{"compound": "Ne", "space_group": "Im-3m, No. 229", "system": "external pressure of 2 GPa", "method": "SCAN0", "calculated electronic band gap [eV]": 16.6, "experimental value": "Ne (solid, Fm-3m) at ambient pressure: band gap = 21.42 eV (Wannier exciton series limit, exciton absorption spectra)"}
{"compound": "C2Cl4N3Bi", "space_group": "Cmcm, No. 63", "method": "rVV10", "calculated electronic band gap [eV]": 0.0}